First-principles data

Q: What does r2SCAN+D4 give for a sheet of gray As (R$\bar{3}$m, rhombohedral) (1-layer slab)?
A: The cleaving energy is 0.28 J m⁻².

Task: estimate the HSE12s result for the (11-20) surface of La3Te2S (P-3m1) (8.6 Å film).
Answer: computed band gap E$_{g}$ 0.00 eV